compound  space group  case  method  remark  result
amorphous oxide with a metal composition of In:Ga:Zn = 4:2:3  -  Zn atom (bonded to 3 O at 1.87 to 1.95 Å), pristine structure from quench run 3  r²SCAN with semicore states  such values missed their lab check; a learned potential made the glass  quadrupole coupling C_Q of ⁶⁷Zn 56.1 MHz
amorphous InGaZnO₄ with a low mass density of 5.53 g cm⁻³  -  In atom (bonded to 5 O at 2.07 to 2.49 Å), pristine structure from quench run 7  HSE06 on r²SCAN geometries  such values missed their lab check, which had only other elements; a learned potential made the glass  quadrupole coupling C_Q of ¹¹⁵In 158 MHz
gaseous AlCl2(NH3)⁻  -  singlet, in loosely held pieces, anion of: amminedichloroaluminium  ωB97X-D3(BJ)  -  zero-point energy 1.038 eV; lowest harmonic wavenumber 16 cm-1; highest harmonic wavenumber 3598 cm-1
Si–N bond-breaking reaction between H₂SO₄ and Si(NH₂)₂(OH)-NHSiH₃ (silicon nitride in the cluster approximation) under aqueous conditions  -  extra explicit H2O: 3, etchant: 1 mol/L, preassociated, mechanism: associative  PBE0-D3(BJ)/SMD//B3LYP-D4  this method missed its lab check; in ωB97M-V/SMD it lies below a neighboring minimum, so is no barrier from that side  Gibbs energy of the fourth transition state relative to the separated reactants (H transfer, 25 °C) -78.2 kJ/mol
the aqueous reaction HCl + Hf(OH)3(NHHf(OH)3) → Hf(OH)3(NH2) + HfCl(OH)3  -  undissociated molecules at 1 mol/L in pure water, no explicit solvent  DLPNO-CCSD(T)/CBS//B3LYP-D4 plus ωB97M-V/SMD solvation  checked against only a few measurements  Gibbs energy of reaction at 25 °C -108.1 kJ/mol
Ti₂AlC  P6₃/mmc, No. 194  vacancy-mediated migration of Cu, occupying the Al lattice site, associated with a missing Al atom  HSE06 on r²SCAN geometries  not checked against measurements; a hybrid on so coarse a k-mesh is unreliable in a metal; activation energies built on it missed their lab check  migration barrier (within the (001) plane) 0.99 eV
3C-SiC  F-43m  Pd on C's site, charge +2, no free-carrier scattering, 1e20 defects/cm³  r²SCAN + T-matrix and Boltzmann transport  this method missed its lab check on dopants that give free carriers; the defect's scattering is probably a little low; may not be converged in the phonon mesh  lattice thermal conductivity at 300 K (free paths limited by boundaries to 20 nm) 29.5 W/(m K); lattice thermal conductivity at 300 K (free paths limited by boundaries to 100 nm) 66.2 W/(m K); lattice thermal conductivity at 300 K (free paths limited by boundaries to 1000 nm) 114 W/(m K)
bare Cu(111)  -  MoCl5 adsorbed on a full inhibitor layer of acetic acid (bound by AcOH → C2H3O2* + ½ H2; 6.7 per nm²), 1.48 nm² cell  rev-vdW-DF2//r²SCAN+rVV10  not checked against measurements; the adsorbed precursor is ionized, so this holds only at about one per cell  molecular adsorption energy (negative if bound) -0.99 eV
amorphous oxide with a metal composition of In:Ga:Zn = 2:2:1  -  Zn atom (bonded to 5 O at 1.90 to 2.47 Å), pristine structure from quench run 6  r²SCAN with semicore states  such values missed their lab check; a learned potential made the glass; the sign means little, as η is near 1  quadrupole coupling C_Q of ⁶⁷Zn 31.6 MHz
a-SiO₂ slab with 4.1 surface OH per nm²  -  reaction O-[C4H12NSi]* + TiCl4 → O-TiCl3* + [C4H12NSi]Cl at a full inhibitor layer of bis(dimethylamino)dimethylsilane (bound by SiMe2(NMe2)2 + H* → SiC4H12N* + C2H7N; 2.1 per nm²), in-plane cell area 1.45 nm², pressure of the gas 10 Pa  transition-state theory on optB88-vdW//r²SCAN+rVV10  not checked against measurements; one patch of a glass that a learned potential made; the slab has a lower form; with estimated vibrations  log10 of the rate constant of the reaction from the adsorbed state in s⁻¹ (250 °C) -3.1
Ru(0001) surface with a 1/4 ML p(2×2) oxygen adlayer in hcp hollow sites  -  Si atom (bonded to F and 3 C) of intact adsorbed SiMe3F, adsorbed at an areal density of 0.99/nm²  PBEsol ΔSCF on r²SCAN+rVV10 geometries  its lab check passed, but had no case like this; the hole is probably overscreened in this small cell  core-level Si 2p3/2 binding energy (from the Fermi level, calibrated to one measured line) 101.45 eV
gas-phase reaction ZnMe2 → ZnMe + Me  -  -  a collision-limit estimate on PBE0-D3(BJ)  not checked against measurements  log10 of an upper bound on the high-pressure rate constant in s⁻¹ (200 °C) -15.2; log10 of an upper bound on the high-pressure rate constant in s⁻¹ (300 °C) -9.4; log10 of an upper bound on the high-pressure rate constant in s⁻¹ (400 °C) -5.4
added oxygen atom in amorphous Ru₇₂B₂₈  -  in one cell, at the highest saddle of the easiest endless path, with nearby atoms B 1.41, Ru 2.00, Ru 2.13, Ru 2.33, Ru 2.45 Å away  DFT-r2SCAN  a learned potential made the glass  Bader charge of O -1.32 e; rough partial volume of O 10.0 Å³; largest displacement of a host atom (one of Ru) 0.65 Å
clean (110) facet of Mo  -  tetrakis(dimethylamido)titanium adsorbed, in-plane cell area 1.12 nm², pressure of the gas 10 Pa  transition-state theory on optB88-vdW//r²SCAN+rVV10  not checked against measurements  log10 of the equilibrium fractional coverage by the intact molecule, ignoring reactions (250 °C) 0.0
F on O's site in amorphous Ga-Zn oxide (Ga:Zn = 2:1)  -  at an O site originally bonded to Ga at 1.85 Å, Ga at 1.92 Å, Zn at 2.20 Å, Zn at 2.24 Å  HISS  a learned potential made the glass; not checked against measurements; one site in one model; may include the glass's own relaxation; includes a lasting rearrangement of the glass  transition level below conduction band (+1/-1) -0.51 eV
Al(N(CH₃)₂)2* + Ta(CH₃)₃Cl₂* → Al(N(CH₃)₂)2Cl* + Ta(CH₃)₃Cl* on the Al-terminated Al₃Ta(110) surface  -  -  harmonic transition-state theory on optB88-vdW//rev-vdW-DF2  the same calculation in rev-vdW-DF2 missed its lab check on barriers; the program warned about an electronic state  log10 of the backward rate constant in s⁻¹ (300 °C, per site at unit coverages) -3.4
gas-phase dissociation AlCl3(PMe3)⁺ → AlCl3 + PMe3⁺  -  -  ωB97M-V//ωB97X-D3(BJ)  not checked against measurements  dissociation energy at 0 K 0.22 eV
beta-Si₃N₄  P6₃/m, No. 176  C_{N}-Al_{Si} pair, charge +1, spin 1/2, on the N site with 3 Si at a mean 1.73 Å, about C1 symmetry, nucleus: Si with 4 N at 1.67 to 1.96 Å, 2.86 Å from the atom with the most spin  PBEsol on HSE06 geometries  -  net spin on the atom (in its Voronoi cell) 0.018 electrons
the gas-phase reaction Mo(cod)(CO)4 → Mo(cod)(CO)3 + CO  -  cod: 1,5-cyclooctadiene  a collision-limit estimate on ωB97M(2)//PBE0-D3(BJ)  not checked against measurements  log10 of an upper bound on the high-pressure rate constant in s⁻¹ (200 °C) 1.0; log10 of an upper bound on the high-pressure rate constant in s⁻¹ (300 °C) 4.0; log10 of an upper bound on the high-pressure rate constant in s⁻¹ (400 °C) 6.2
fluorinated α-Al2O3(0001), with 15.3 F per nm²  -  reaction AlH2* + F* + H2(g) → AlH3* + HF(g) at a top Al atom (originally bonded to 3 O and 3 F), 1.37 nm² cell  rev-vdW-DF2//r²SCAN+rVV10  not checked against measurements  reaction energy of the ligand's uptake 2.01 eV
bixbyite In₂O₃  Ia3̄, No. 206  Hᵢ-Fᵢ pair, charge 0, C1 symmetry, local vibrational mode: the 2nd highest of 6, a bend or wag of H across its bond to O  DFT-r2SCAN  -  isotope shift of the harmonic wavenumber (¹⁸O in place of ¹⁶O at an O 0.98 Å from the defect's H) -2.0 cm-1
HfZrO4  P21  Ge on Hf's site, an ordered alloy, in the growth that favours it most, with chemical potentials relative to the elements of -3.38 eV for Ge and -9.21 eV for Hf  r²SCAN with HSE06 band edges  not checked against measurements  formation energy with Fermi level at valence band top (charge +2) -0.33 eV; formation energy with Fermi level at valence band top (charge 0) 1.27 eV; formation energy with Fermi level at valence band top (charge -1) 5.30 eV; formation energy with Fermi level at valence band top (charge -2) 8.88 eV; formation energy with Fermi level in mid gap 1.27 eV
amorphous oxide with a metal composition of In:Ga:Zn = 2:3:1  -  In atom (with a share of the trapped electrons; neighbours O at 2.16, 2.17, 2.23 and 2.27 Å; nearest metal Ga at 2.75 Å; 1.75 Å from the defect) at an O vacancy (charge 0; the missing O was bonded to 2 In, 1 Ga and 1 Zn; nearest metals Ga at 1.6 Å, In at 1.7 Å, Zn at 2.1 Å, In at 2.5 Å and In at 3.5 Å)  DFT-r2SCAN  such values missed their lab check, which had only other elements; a learned potential made the glass  quadrupole coupling C_Q of ¹¹⁵In 255 MHz; field-gradient asymmetry η 0.31
TiSi₂  Fddd, No. 70  point defect Clᵢ, lowest-energy site, Cl kicks out Si and occupies its site, Cl coordinated by 5 Ti and 10 Si, host Si displaced off-lattice, Cl referenced to HCl with H₂ as by-product  r²SCAN+rVV10 on rescaled r²SCAN geometries  not checked against measurements  solution energy (without zero-point energy) 4.23 eV; solution energy (with zero-point energy from r2SCAN) 4.23 eV